Computed values

clean TiN(100), reaction [CH3O3S]* + Ru(tmm)(CO)3 → [CH3O3S]Ru(tmm)(CO)2* + CO (Ru(tmm)(CO)3 = tricarbonyl(trimethylenemethane)ruthenium) at a full inhibitor layer of methanesulfonic acid (bound by MeSO3H → CH3SO3* + ½ H2; 5.6 per nm²), supercell area of 1.78 nm²
functional: optB88-vdW//r²SCAN+rVV10
remark: not checked against measurements; its electronic state is in doubt
ΔE‡ (from the adsorbed state): 1.76 eV

OH-terminated amorphous HfO2 (6.7 OH nm⁻²), reaction O-H* + Hf(OiPr)4 → O-Hf(OiPr)3* + iPrOH (Hf(OiPr)4 = tetraisopropoxohafnium), supercell area of 2.39 nm²
functional: ωB97M-V//r²SCAN+rVV10
remark: r2SCAN+rVV10 missed its lab check on barriers; one patch of a glass that a learned potential made
ΔE‡ (from the adsorbed state): 0.86 eV
transition-state energy referenced to the reactants at infinite separation: -2.74 eV

(101)-oriented α-cristobalite SiO2 with surface Si–H species at an areal density of 4.9 nm⁻², reaction Mo(CO)6 → Mo(CO)5* + CO, supercell area of 1.63 nm²
functional: rev-vdW-DF2//r²SCAN+rVV10
remark: r2SCAN+rVV10 missed its lab check on barriers; a lower path may exist; the saddle may be that of another motion
ΔE‡ (from the adsorbed state): 1.61 eV
transition-state energy referenced to the reactants at infinite separation: 1.29 eV